Simulation summary

HfZrS2Se2 [P3m1, No. 156], -1.2% biaxial strain in the (0001) plane by PBE+D3(BJ) (remark: doubtful: the gap is so narrow that the bands may be inverted) => hole conductivity effective mass (directional harmonic mean) 0.275 m₀
Mg6CdFeO8 [P4/mmm, No. 123], +0.5% biaxial strain in the (001) plane by PET-OMat-S (machine-learned potential) => mean atomic volume 10.5 Å³ per atom